RPBE//rev-vdW-DF2 gives the reaction IrCp(CO)2* + O* → Ir(cyclo[CCHCHCHCH])(CO)2* + OH* on Ir(111) (remark: this method puts whole depositions too far uphill) a reaction energy (each species adsorbed separately) of -0.11 eV.
r2SCAN+rVV10 gives Ti on Pt(100) in pseudomorphic registry (1 monolayer) a work function of 3.67 eV, a shortest distance from the first layer to substrate Pt of 2.64 Å, a Bader charge per atom of the first layer of 0.88 e, a magnitude of the top layer's Hirshfeld spin moment per atom of 1.76 μB and a top layer's d-band centre relative to the Fermi level of 0.82 eV.
DFT-r2SCAN gives an O atom (bonded to 3 In and 1 Zn at 2.04 to 2.28 Å) in low-density a-InGaZnO₄ model with ρ = 5.53 g·cm⁻³ (defect-free, quenched sample 4) (remark: such values missed their lab check; a learned potential made the glass) a quadrupole coupling C_Q of ¹⁷O of 3.51 MHz and a field-gradient asymmetry η of 0.21.
r2SCAN + T-matrix and Boltzmann transport predicts that a substitutional scandium impurity at the aluminum site (ScAl) in wurtzite AlN [P6₃mc] (neutral, 1e20 defects/cm³, averaged over directions) (remark: this method missed its lab check) has a lattice thermal conductivity at 200 K of 320 W/(m K), a lattice thermal conductivity at 400 K of 148 W/(m K) and a lattice thermal conductivity at 600 K of 98.7 W/(m K).
transition-state theory on rev-vdW-DF2//r2SCAN+rVV10 gives the reaction Ru(EtCp)2 → C14H17Ru* + H* (by C-H scission; Ru(EtCp)2 = bis(ethylcyclopentadienyl)ruthenium) at a full inhibitor layer of 3-hexyne (bound by hexyne → C6H9* + ½ H2; 3.2 per nm²) on clean (0001) facet of Ru (1.57 nm² cell, gas at 10 Pa) (remark: not checked against measurements; an unconfirmed saddle; assumes that the H is carried off; with estimated vibrations) a log10 of the net rate per site in s⁻¹, ignoring competing reactions (150 °C) of -15.6, a log10 of the net rate per site in s⁻¹, ignoring competing reactions (250 °C) of -13.0 and a log10 of the net rate per site in s⁻¹, ignoring competing reactions (350 °C) of -11.1.
DD-r2SCAN predicts that Sn on Si's site in beta-Si3N4 [P63/m] (net spin 0 μB at charge 0 and 1 μB at charge -1) (remark: one charge is never the lowest (negative U); such values missed their lab check) has an emission width at 0 K (hole capture at charge -1) of 0.59 eV.
a collision-limit estimate on PBE0-D3(BJ) gives the gas-phase reaction SnH3(OMe) → SnH2(OMe) + H (remark: not checked against measurements) a log10 of an upper bound on the high-pressure rate constant in s⁻¹ (200 °C) of -15.8, a log10 of an upper bound on the high-pressure rate constant in s⁻¹ (300 °C) of -10.0 and a log10 of an upper bound on the high-pressure rate constant in s⁻¹ (400 °C) of -6.0.
transition-state theory on optB88-vdW//r2SCAN+rVV10 predicts that the reaction SiH3Me → SiH2Me* + H* (SiH3Me = methylsilane) on Ge(100) (2×1) reconstructed surface with every dimer atom capped by one H (1.28 nm² cell, gas at 10 Pa) (remark: r2SCAN+rVV10 missed its lab check on sticking probabilities; with estimated vibrations) has a log10 of the rate constant of the reaction from the adsorbed state in s⁻¹ (250 °C) of -2.5.
rev-vdW-DF2 predicts that the bond scission of adsorbed SiHCH₂CHCH₂ that gives CH₂CHCH₂* and SiH* on the Si-terminated (111) surface of CoSi₂ (remark: not checked against measurements) has a reaction energy (each species adsorbed separately) of -0.05 eV.
r2SCAN+rVV10 predicts that the reaction SiH2* → SiH* + H* (decomposition of an adsorbed fragment; the group's H moves to a surface Si atom that is two bonds from its site) bridging the two atoms of one dimer (Si and Si) on otherwise clean Si(001)-2×1 with its in-plane lattice constant strained by −1.5% (2.29 nm² cell) (remark: the path was followed in a higher electronic state) has a zero-point correction to the reaction energy of -0.02 eV.
B2GP-PLYP-D3(BJ)//ωB97X-D3(BJ) predicts that the InCl₃⁺ + InCl₃⁻ ion-pair channel in electron collisions with gas-phase [InCl₃]2 (remark: not checked against measurements) has a thermochemical threshold energy at 0 K of 9.99 eV.
DFT-PBEsol gives B at the grain boundary of a Σ7 (321)[-111] symmetric tilt bicrystal of bcc Mo (1.08 solute atoms per nm²) (remark: the same calculation in r2SCAN missed its lab check) a segregation energy from its most stable site in bulk Mo (negative if bound) (most stable site) of -2.86 eV.
optB88-vdW//rev-vdW-DF2 predicts that the NiSi(111) surface reaction SiH₃N(C(CH₃)(NCH(CH₃)₂))(CH(CH₃)₂) → iPr-amd + SiH₃ (Ni/Si termination, all species adsorbed) (iPr-amd: N,N'-diisopropylacetamidinate) (remark: the same calculation in rev-vdW-DF2 missed its lab check) has an activation barrier from the adsorbed reactant of 0.79 eV and an energy of the transition state relative to the gas-phase reactant of -0.70 eV.
scalar-relativistic CCSD(T) gives an isolated pair of neutral P and K atoms (lowest electronic state found, relative to the separate atoms) (remark: not checked against measurements) an interaction energy (0.25 Å apart) of 3675.4 eV, an interaction energy (0.3 Å apart) of 2525.9 eV, an interaction energy (0.35 Å apart) of 1798.7 eV, an interaction energy (0.4 Å apart) of 1273.2 eV, an interaction energy (0.45 Å apart) of 925.2 eV and an interaction energy (0.5 Å apart) of 692.1 eV.
B2GP-PLYP-D3(BJ)//ωB97X-D3(BJ) predicts that the gas-phase dimer dissociation [GaI₃]2 → 2 GaI₃ (remark: not checked against measurements) has a bond dissociation energy at 0 K of 0.99 eV.
rev-vdW-DF2 with HSE06 band edges predicts that a substitutional tungsten impurity at the molybdenum site (WMo) in 3R-MoS₂ (with the pure elements as reservoirs) (remark: not checked against measurements) has a formation energy with Fermi level in mid gap of 0.19 eV and a most stable charge with Fermi level in mid gap of 0.00 e.
DFT-PBEsol predicts that antipolar orthorhombic (Pbca) Hf0.5Zr0.5O2 with Pb on 6.25% of the cation sites and compensating vacancies on 3.12% of the O sites (stress-free, one quasi-random Hf15Zr15Pb2O62 cell) (remark: not checked against measurements) has a calculated band gap (counting any defect levels) of 2.9 eV.
r2SCAN+SOC + Boltzmann transport predicts that half-Heusler NiSbZn (remark: the same calculation in r2SCAN missed its lab check) has a phonon-limited resistivity at 295 K of 8.01 μΩ cm, a phonon-limited resistivity at 373 K of 10.3 μΩ cm and a phonon-limited resistivity at 673 K of 18.9 μΩ cm.
r2SCAN+rVV10//rev-vdW-DF2 gives SiH₂Cl₂* → SiHCl₂* + H* on Cl-precovered Co/Si-terminated CoSi(100) (8.5 Cl/nm²) (1.17 nm² cell) (remark: the same calculation in rev-vdW-DF2 missed its lab check on clean surfaces' barriers; the surface itself rearranges; the energy of spin polarization is rev-vdW-DF2's; getting through the layer probably has a higher barrier; the slab's lower magnetic state isn't used; the top lies below the separated reactants or products) an energy of the transition state relative to the gas-phase reactant of 0.48 eV.
ωB97X-D3(BJ) gives H + MoF₆ → HF + MoF₅ (abstraction, gas phase) a Mo-F distance (reacting bond in the first reactant) of 1.82 Å, a Mo-F Mayer bond order (reacting bond in the first reactant) of 0.97 and a Hirshfeld charge on the Mo in the first reactant of 1.15 e.
r2SCAN+rVV10 gives Pca2₁ ZrO₂ with 3.12% Zn on cation sites, compensated by vacancies on 1.56% of O sites ((111) film at 0% biaxial strain, one quasi-random Zr31ZnO63 cell, single domain, axis 1 the long one and 3 along the polarization as counted from fluorite) (remark: not checked against measurements) an elastic constant C11 of 347 GPa, an elastic constant C22 of 369 GPa, an elastic constant C33 of 369 GPa, an elastic constant C23 of 123 GPa, an elastic constant C13 of 105 GPa and an elastic constant C12 of 133 GPa.
DFT-r2SCAN gives an O atom (bonded to 3 Ga; 2.50 Å from the defect) at interstitial H (charge -1; as H on metal; nearest metals Ga at 1.6 Å, Ga at 2.2 Å, Ga at 2.5 Å, Ga at 2.6 Å and Ga at 3.2 Å) in amorphous Ga2O3 (remark: not checked against measurements; a learned potential made the glass; usually not the lowest form at this charge; includes a lasting rearrangement of the glass; without the cell's charged background, about 0.2 eV higher per unit of positive charge; with the core hole its sign may differ) an initial-state O 1s binding-energy shift (relative to its element's mean in the defect-free film) of 0.23 eV and an initial-state O 1s binding-energy shift (relative to the same atom without the defect) of 0.18 eV.
r2SCAN on r2SCAN+rVV10 geometries predicts that a Si atom (bonded to O and 3 C) of intact adsorbed SiMe3(OEt) on dried amorphous SiO₂ substrate with exposed, strained silicon sites and 1.4 × 10¹⁴ free OH groups per cm² (coverage 0.69 per nm²) (remark: one small patch, and a learned potential made the glass; the surface is metastable, as it has a lower form) has a Bader charge of Si (ground state) of 2.86 e, a Bader charge of Si (with the core hole, counting its charge) of 2.05 e and an adsorbate's gain of Bader electrons with the core hole (which overstates the charge transfer) of 0.08.
ωB97M-V/C-PCM//B3LYP-D4 gives the aqueous cleavage of the Si-N bond of Si(NH2)3-NHSi(OH)3 (a cluster model of silicon nitride) by acid hydrolysis with H3O⁺ (3 further explicit waters, etchant at 1 mol/L, associative path) (remark: this method missed its lab check) a Gibbs energy of the reactant complex relative to the separated reactants (25 °C) of -32.6 kJ/mol, a Gibbs energy of the first transition state relative to the separated reactants (Si-O forms, 25 °C) of -13.7 kJ/mol, a Gibbs energy of the first intermediate relative to the separated reactants (adduct, 25 °C) of -25.5 kJ/mol, a Gibbs energy of the second intermediate relative to the separated reactants (adduct, 25 °C) of -9.7 kJ/mol, a Gibbs energy of the third transition state relative to the separated reactants (2 H transfers, 25 °C) of -5.2 kJ/mol and a Gibbs energy of the third intermediate relative to the separated reactants (adduct, 25 °C) of -87.6 kJ/mol.
r2SCAN+rVV10 gives m-phase Hf₀.₅Zr₀.₅O₂ (P21/c) with a germanium content of 9.38% of all cations (stress-free, one quasi-random Zr15Hf14Ge3O64 cell) (remark: not checked against measurements) a Hill bulk modulus of 213 GPa and a Hill shear modulus of 90 GPa.
DFT-PBEsol gives wurtzite AlN with Ca on 8.33% of the cation sites and Hf on 8.33% of the cation sites ((0001) film at -1% biaxial strain, one quasi-random Al40Ca4Hf4N48 cell) (remark: the same calculation in r2SCAN+rVV10 missed its lab check) an electromechanical coupling kt² of 7.8 %.
r2SCAN+rVV10 gives one lithium atom on free-standing monolayer 1H-MoSe₂ with one molybdenum vacancy (where it lands) a Bader charge of Li of 0.88 e, a Hirshfeld moment of Li of 0.01 μB, a net spin moment of 1 μB and a shortest Li-Se distance of 2.62 Å.
G0W0@r2SCAN + r2SCAN+rVV10 relaxation energies predicts that a ruthenium interstitial (Ruᵢ) in orthorhombic AsGeSe [Pnna] (remark: a lower state may be missing; less sure for a partly filled d or f shell; not converged with the cell's size; not checked against measurements) has a transition level above valence band (+2/+1) of 0.63 eV, a transition level above valence band (+1/0) of 0.98 eV and a transition level above valence band (0/-1) of 1.72 eV.
HSE06 on r2SCAN+rVV10 geometries predicts that wurtzite-structure AlN with 33.3% of its cation sites occupied by In ((0001) film at -1% biaxial strain, one quasi-random Al32In16N48 cell, lowest unconstrained path found for polarization reversal in 48 formula units) (remark: not checked against measurements) has a switching barrier of 89.8 meV per formula unit.
PBE0-D3(BJ)//ωB97X-D3(BJ) gives the product complex of the gas-phase ligand exchange WBr5 + Si2H6 → WHBr4 + SiH3SiH2Br (doublet) (remark: not checked against measurements; strong spin-orbit coupling is left out) an enthalpy at 298 K relative to the separated reactants of -34.5 kJ/mol.
r2SCAN+rVV10 gives tetragonal (P42/nmc) HfO₂:Ta,N with Ta at a cation-site fraction of 3.12% and N at an anion-site fraction of 1.56% (stress-free, one quasi-random Hf31TaO63N cell) (remark: the tetragonal cell is distorted, and is tetragonal only on average; the atoms moved further after the cell was relaxed, which leaves some stress) an effective coordination number of N of 3.1 and a mean bond length of N of 2.065 Å.
r2SCAN-D4//ωB97X-D3(BJ) gives the gas-phase dissociative electron attachment e⁻ + Hhfac → CF3C(OH)CHCO + CF3⁻ (parent molecule: hexafluoroacetylacetone (enol)) (remark: not checked against measurements) a thermochemical threshold energy at 0 K of 2.02 eV.